Simulation summary

compound  symmetry  case  method  result
Ca2Rh12Sb7  P-6  -  r2SCAN  volume 18 Å³/atom
trigonal La-Ag-Tl compound La3Ag2Tl  P-3m1  -  r2SCAN  magnetic moment 0.1 μB/atom
Al4Sb3P  I-42m  -  Boltzmann equation in r²SCAN+rVV10  share of the lattice thermal conductivity that is tunnelling between modes at 300 K by the Boltzmann equation in r2SCAN 0.00 %; ratio of the best direction's lattice thermal conductivity to the worst's at 300 K by the Boltzmann equation in r2SCAN 1.19; lattice thermal conductivity in its worst direction at 300 K by the Boltzmann equation in r2SCAN 31.12 W/(m K); mean width of the phonons, as a share of their frequency, at 300 K by the Boltzmann equation in r2SCAN 0.40 %; mean lattice thermal conductivity in r2SCAN with dispersion forces at 300 K 35.0 W/(m K)
hexagonal Sc4AsTe3  P6_3/mmc  gap: HSE06  r²SCAN+rVV10, with independent particles  thickness for an optical density of 3 at 193 nm 53 nm; film's refractive index n at 193 nm 1.92; film's extinction coefficient k at 193 nm 2.01
monoclinic silver magnesium gallium telluride AgMgGaTe3  Cc  -  r2SCAN  bulk modulus 42 GPa
KZnScTe3  Cmcm  (041) surface  r²SCAN+rVV10  surface energy 0.4 J/m2
CuAu-ordered AlGaN2  P-4m2  temperature: 300, carriers: electrons, doping: 19  r²SCAN's bands with HSE06's correction to the gap (with spin-orbit coupling)  computed band gap with spin-orbit coupling 4.18 eV
hexagonal Zr-Nb-Ni compound ZrNbNi6  P-6m2  -  r2SCAN  shear modulus 86 GPa; Young's modulus 227 GPa